Computed values

DFT (PBEsol) predicts that AuCd-type MoPt (biaxially strained by -2.4% in the (010) plane, cell otherwise fixed) has an electronic density of states near the Fermi level (within about 0.2 eV) of 0.732 states/eV per atom, an average Fermi velocity of 3.683 10⁵ m/s, an E(ε) − E(0) of 42.85 meV atom⁻¹ and a mean in-plane stress (negative in compression) of -20.36 GPa.

rVV10 gives Sc2Hf2BiSb [I4mm] an electronic density of states near the Fermi level (within about 0.2 eV) of 0.958 states/eV per atom.

r2SCAN-L gives Bi2Te3-type indium sesquitelluride an electronic density of states near the Fermi level (within about 0.2 eV) of 0.249 states/eV per atom.

rVV10 predicts that Pt5Ta [Cmmm] (at a pressure of 2 GPa) has an electronic density of states near the Fermi level (within about 0.2 eV) of 0.750 states/eV per atom.

DFT (PBEsol) predicts that Pd3Si2 [R-3m] has an electronic density of states near the Fermi level (within about 0.2 eV) of 0.469 states/eV per atom, a Voigt–Reuss–Hill shear modulus of 50.18 GPa, a Hill Young's modulus EH of 137.2 GPa, a C11 of 211.4 GPa, a C12 of 140.7 GPa and a C13 of 129.1 GPa.

SCAN gives AlGa2PSb2 [P3m1] (+2% equibiaxial strain in (10-10)) an electronic density of states near the Fermi level (within about 0.2 eV) of 0.034 states/eV per atom.

r2SCAN+rVV10 predicts that ordered YCo2Al0.5Ga1.5 [Amm2] (in the unit cell of Y2Rh4AlGa3) has an electronic density of states near the Fermi level (within about 0.2 eV) of 0.552 states/eV per atom.

HSE06 hybrid DFT predicts that Al3Co2Ru [P4/mmm] has an electronic density of states near the Fermi level (within about 0.2 eV) of 0.232 states/eV per atom.

BEEF-vdW predicts that ordered CdSn0.5Si0.5As2 [I-42m] (uniaxially strained by +2.4% along [100]) has an electronic density of states near the Fermi level (within about 0.2 eV) of 0.153 states/eV per atom, an E(ε) − E(0) of 1.814 meV atom⁻¹ and a uniaxial normal stress (compression negative) of 0.947 GPa.

MS1 predicts that ZrNbSi2As2 [P4mm] (on the lattice of TiNbSi2As2) has an electronic density of states near the Fermi level (within about 0.2 eV) of 0.252 states/eV per atom.

HSE06 hybrid DFT gives Al3Co2Rh [Cmmm] an electronic density of states near the Fermi level (within about 0.2 eV) of 0.200 states/eV per atom.

optB88-vdW predicts that titanium(IV) selenide [P6_3mc] (+1.6% equibiaxial strain in (0001)) has an electronic density of states near the Fermi level (within about 0.2 eV) of 0.331 states/eV per atom, an E(ε) − E(0) of 4.515 meV atom⁻¹ and a mean in-plane stress (negative in compression) of 1.999 GPa.

HSE06 hybrid DFT predicts that Ni2Ge [P63/mmc] (+2% biaxial strain in the (0001) plane) has an electronic density of states near the Fermi level (within about 0.2 eV) of 0.419 states/eV per atom, an E(ε) − E(0) of 11.40 meV atom⁻¹ and a mean in-plane stress (negative in compression) of 7.620 GPa.

r2SCAN meta-GGA gives Bi2Cs2PbSr [P-4m2] an electronic density of states near the Fermi level (within about 0.2 eV) of 0.232 states/eV per atom.

r2SCAN+rVV10 gives D022 Ni3V [I4/mmm] an electronic density of states near the Fermi level (within about 0.2 eV) of 0.607 states/eV per atom, an average Fermi velocity of 2.935 10⁵ m/s, an orientationally averaged unscreened plasma frequency of 3.924 eV, an in-plane Drude plasma frequency of 3.903 eV, a bare c-axis plasma frequency ωp,c of 3.965 eV and a (ρλ)_avg over directions of 12.09 10⁻¹⁶ Ω m².

HSE06 hybrid DFT gives CdIr7 [Fm-3m] (in the unit cell of Ir7In) (remark: doubtful) an electronic density of states near the Fermi level (within about 0.2 eV) of 0.541 states/eV per atom.

optB88-vdW gives GaIn3As4 [P2/m] (at 6 GPa) an electronic density of states near the Fermi level (within about 0.2 eV) of 0.369 states/eV per atom.

SCAN+rVV10 predicts that CrB-type NbB [Cmcm] (+3% shear strain between [001] and [010]) has an electronic density of states near the Fermi level (within about 0.2 eV) of 0.223 states/eV per atom, an average Fermi velocity of 6.196 10⁵ m/s, an E(ε) − E(0) of 6.224 meV atom⁻¹ and a τ_shear of 5.807 GPa.

rMS-RPBEl predicts that Ag3Pd5 [Cmmm] has an electronic density of states near the Fermi level (within about 0.2 eV) of 0.815 states/eV per atom.

r2SCAN meta-GGA gives MoAlB MAB phase [Cmcm] an electronic density of states near the Fermi level (within about 0.2 eV) of 0.215 states/eV per atom, an orientationally averaged unscreened plasma frequency of 3.140 eV and a (ρλ)_avg over directions of 23.60 10⁻¹⁶ Ω m².

HSE06 hybrid DFT gives CoZr5 [P4/mmm] an electronic density of states near the Fermi level (within about 0.2 eV) of 0.789 states/eV per atom.

HSE06 hybrid DFT gives Au2AgCuIn2 [P-4m2] an electronic density of states near the Fermi level (within about 0.2 eV) of 0.348 states/eV per atom.

r2SCAN+rVV10 gives Pd2RuSc3 [P4/mmm] an electronic density of states near the Fermi level (within about 0.2 eV) of 0.518 states/eV per atom.

r2SCAN meta-GGA predicts that CN3NbTi3 [Pmm2] has an electronic density of states near the Fermi level (within about 0.2 eV) of 0.382 states/eV per atom.